Calculated properties

cubic ordered ZnSe0.25S0.75 (space group P-43m), Pt substituting for Zn, an ordered alloy by DD-RSH-CAM → distance from the Pt atom to its nearest neighbour, S (charge +2) 2.28 Å, displacement of the Pt atom from the lattice site (charge +2) 0.35 Å, distance from the Pt atom to its nearest neighbour, S (charge +1) 2.34 Å, displacement of the Pt atom from the lattice site (charge +1) 0.03 Å, distance from the Pt atom to its nearest neighbour, S (charge 0) 2.35 Å, displacement of the Pt atom from the lattice site (charge 0) 0.32 Å